Computed values

formula & system & theory & remark & shortest bond from adsorbate Cl to surface Al [angstrom] & largest change in d(Si–Cl) from the free to the adsorbed molecule [angstrom] & largest change in d(Si–H) from the free to the adsorbed molecule [angstrom] \\
\hline
SiH$_2$Cl$_2$ on non-crystalline Al$_2$O$_3$ with 7.2 F per nm² & adsorbed without dissociation, 0.90/nm² & r2SCAN+rVV10 & one small patch, and a learned potential made the glass; the surface is metastable, as it has a lower form & 2.52 & 0.093 & -0.012 \\